Compound, Case, Theory, Remark, Result
N2O(ads) → N2(ads) + O(ads) on Mo(110) at a PhEt precoverage of 1.7 nm⁻², "1.75 nm² cell, PhEt: ethylbenzene", harmonic transition-state theory on RPBE//rev-vdW-DF2, "the layer rearranges into a higher form than its reference, and a lower one may exist; the search may have missed a lower arrangement of the layer; no saddle was found on the path", "log10(k_rev/s⁻¹) at 300 °C, per site at unit coverages -16.1; log10 γ (reaction probability per gas-phase collision with the surface, no blocking by the layer, 300 °C) 0.0"
surface reaction between RhCl(CO)2* and BH2* giving Rh(CO)2* and BH2Cl* on rhodium (111), -, harmonic transition-state theory on optB88-vdW//rev-vdW-DF2, the same calculation in rev-vdW-DF2 missed its lab check on barriers; a ligand is bound by another atom than usual, "log10(k_rev/s⁻¹) at 300 °C, per site at unit coverages 9.3"